Computed values

CdSiN<sub>2</sub>(010) surface (space group Pna2<sub>1</sub>), film 16.7 angstroms in thickness by HSE06 hybrid DFT => electron affinity 3.51 eV
In<sub>5</sub>N<sub>2</sub>PAs<sub>2</sub> (space group Cm), Sn incorporated on the As sublattice, on 1 of 6 sublattice sites by r2SCAN meta-GGA => lattice parameter a 6.834 Å, lattice parameter b 20.33 Å, unit-cell edge length c 3.890 Å, avg. dopant–NN distance (4 neighbors) 2.742 Å, volume change per atom 1.233 %